Simulation summary

r²SCAN ΔSCF on r²SCAN+rVV10 geometries gives a surface Hf atom (bonded to 6 O, and to N of the adsorbate; 1.1 Å below the adsorbate-free surface's top heavy atom) beside intact adsorbed SiMe2(NMe2)2 on pristine monoclinic HfO2(-111) (areal coverage of 0.76 per square nanometer) (remark: its lab check passed, but had no case like this; at best metastable, as a reacted form is lower; less sure for a transition metal in a compound) a Hf 4f7/2 core-level shift with respect to the substrate line of 0.19 eV, a Hf 4f7/2 initial-state shift vs. the substrate line of 0.19 eV and a core-hole screening contribution to the Hf 4f7/2 BE shift relative to the substrate signal of 0.00 eV.